reaction in which OH⁻ cleaves the Si–O bond of the borosilicate glass model fragment SiF3-OB(OH)2 in an aqueous medium, 3 further explicit waters, etchant at 1 mol/L, associative path / PBE0-D3(BJ)/SMD//B3LYP-D4 (remark: this method missed its lab check) / G(product complex) − G(separated reactants) at 25 °C -80.0 kJ/mol
aqueous-phase ring-opening Si–O cleavage by HF at the SiF2-O linkage of SiF2O(SiH2O) (a cluster model of strained SiO2), 3 further explicit waters, etchant at 1 mol/L, associative path / DLPNO-CCSD(T)/CBS//B3LYP-D4 plus ωB97M-V/SMD solvation (remark: this method missed its lab check) / G(product complex) − G(separated reactants) at 25 °C -97.1 kJ/mol
aqueous cleavage of the Si-Si bond of SiH(OH)-SiH2 in the ring SiH(OH)(SiH2)3 (a cluster model of amorphous silicon) by HF2⁻, 3 further explicit waters, etchant at 1 mol/L, associative path / DLPNO-CCSD(T)/CBS//B3LYP-D4 plus ωB97M-V/SMD solvation (remark: this method missed its lab check) / G(product complex) − G(separated reactants) at 25 °C -144.1 kJ/mol
Ge–Ge bond scission by aqueous OH⁻ in Ge(GeH3)(SiH3)(OH)-GeH3 (SiGe cluster model), 3 further explicit waters, etchant at 1 mol/L, associative path / ωB97M-V/SMD//B3LYP-D4 (remark: this method missed its lab check) / G(product complex) − G(separated reactants) at 25 °C 16.8 kJ/mol